At the HSE06 level, the neutral cadmium vacancy (site 2 of 2) in Mg₃Cd₂Zn₃O₈ (Pm) (calculated in a cell of 32 atoms) (remark: doubtful) shows a theoretical largest spacing between adjacent energy levels near the Fermi level of 1.254 eV.
At the r2SCAN level, Ra₂CaBi₂ (Cc) shows a length of lattice vector a of 5.275 Å, a cell length b of 19.71 Å and a c of 9.079 Å.